{"formula": "SnPd2La6", "sg": "Immm", "xc": "r2SCAN", "bulk resistivity times mean free path along the axis where the product is largest [×10⁻¹⁶ Ω m²]": 39.8}
{"formula": "NbTaS4", "sg": "P-6m2", "xc": "r²SCAN+rVV10", "net spin moment [μB/atom]": 0.26}
{"formula": "BaPd2In", "sg": "R-3m", "xc": "r2SCAN", "indium 5p occupation number per atom": 2.3, "centre of gravity of the occupied In 5p states with respect to the Fermi energy [eV]": -2.46}
{"formula": "NaGeNbO5", "sg": "P21/c", "xc": "r2SCAN", "second-order elastic constant C44 [GPa]": 41.8, "second-order elastic constant C55 [GPa]": 59.0, "second-order elastic constant C66 [GPa]": 47.2, "second-order elastic constant C15 [GPa]": 15.2, "second-order elastic constant C25 [GPa]": 8.6, "second-order elastic constant C35 [GPa]": 6.1}